Simulation summary

We ran r2SCAN+rVV10 on free-standing puckered SnS ML with Se at one S site and found that its q at EF = E_VBM + Eg/2 is 0.00 e. We ran DFT-LDA on perovskite SrHfO₃ with 1 In substituting for Hf and 1 H interstitial per 8 formula units (most stable configuration found, fully relaxed, P1 symmetry, pseudocubic a ≤ b ≤ c, clamped single-domain values at 0 K) (remark: the same calculation in r2SCAN+rVV10 missed its lab check) and found that its directionally averaged static relative permittivity εr is 25.5, its static dielectric constant ε0 in the a direction is 22.8, its static permittivity εb is 24.2 and its εc(0) is 29.5.